DFT results

Formula	System	Method	Remark	Result
bare Ru(0001) surface	Cl atom (in Cl3OW; bonded to W, and to 2 Ru of the surface) of reacted WOCl4 (split into Cl3OW (on Ru) and Cl (on Ru)), areal coverage of 0.99 per square nanometer	RPBE ΔSCF on r²SCAN+rVV10 geometries	its lab check passed, but had no case like this; other products may be lower	Cl 2p3/2 core-level binding energy (CLBE, Fermi-level reference, aligned to one measured peak) 198.75 eV
α-cristobalite SiO2(101) with 4.9 single silanols per nm²	Cl atom (bonded to Ta; Cl-Ta 2.25 Å) of intact adsorbed TaCl5, coverage 0.61 per nm²	r²SCAN ΔSCF on r²SCAN+rVV10 geometries	its lab check passed, but had no case like this	Cl 2p3/2 BE (vs. E_vac of the adsorbate-free surface, one-point calibration to experiment) 205.32 eV
silicon (100) surface (2×1) whose dimers each carry one hydrogen atom and one OH group, with all the groups on the same side of the row	Cl atom (in ClMoO2; bonded to Mo) of the adsorbed product of the step O-H* + MoO2Cl2 → O-MoO2Cl* + HCl, areal coverage of 0.85 per square nanometer	r²SCAN ΔSCF on r²SCAN+rVV10 geometries	its lab check passed, but had no case like this; the product may have lower forms; less sure, as electrons probably drifted into a level that the hole pulls down	Cl 2p3/2 BE (vs. E_vac of the adsorbate-free surface, one-point calibration to experiment) 204.02 eV
hydroxylated α-Al2O3(0001), with 15.3 bridging OH per nm²	Cl atom (bonded to Ge; accepting 2 H bonds from O; one of 2 alike) of intact adsorbed GeCl2, coverage 0.73 per nm²	HSE06 ΔSCF on r²SCAN+rVV10 geometries	its lab check passed, but had no case like this	Cl 2p3/2 BE (vs. E_vac of the adsorbate-free surface, one-point calibration to experiment) 202.72 eV
bare Mo(110) surface	Cl atom (bonded to 3 Mo of the surface) of reacted HfCp2Cl2 (split into C10H9ClHf (on Mo), H (on Mo) and Cl (on Mo)), areal coverage of 0.89 per square nanometer	PBEsol ΔSCF on r²SCAN+rVV10 geometries	its lab check passed, but had no case like this; other products may be lower	Cl 2p3/2 core-level binding energy (CLBE, Fermi-level reference, aligned to one measured peak) 199.42 eV
monoclinic HfO₂(1̄11) hydroxylated to 2.3 bridged and 2.3 terminal OH groups/nm²	Cl atom (bonded to Ta; Cl-Ta 2.33 Å) of intact adsorbed TaCl5, areal coverage of 0.76 per square nanometer	HSE06 ΔSCF on r²SCAN+rVV10 geometries	its lab check passed, but had no case like this; a bond of the surface opens	Cl 2p3/2 BE (vs. E_vac of the adsorbate-free surface, one-point calibration to experiment) 203.69 eV
bare (010) surface of NiSi (space group Pnma, b < a and b < c)	Cl atom (bonded to Ta, and to Ni of the surface; Cl-Ta 2.44 Å, Cl-surface Ni 2.31 Å) of intact adsorbed TaCl5, areal coverage of 0.89 per square nanometer	RPBE ΔSCF on r²SCAN+rVV10 geometries	its lab check passed, but had no case like this; the thin slab distorts; the surface is metastable, as it has a lower form; at best metastable, as a reacted form is lower	Cl 2p3/2 core-level binding energy (CLBE, Fermi-level reference, aligned to one measured peak) 198.82 eV
bare Ir(111) surface	Cl atom (bonded to Si) of intact adsorbed SiCl4, areal coverage of 0.98 per square nanometer	RPBE ΔSCF on r²SCAN+rVV10 geometries	its lab check passed, but had no case like this; at best metastable, as a reacted form is lower; a charge-transfer final state, so the main line may lie higher	Cl 2p3/2 core-level binding energy (CLBE, Fermi-level reference, aligned to one measured peak) 198.79 eV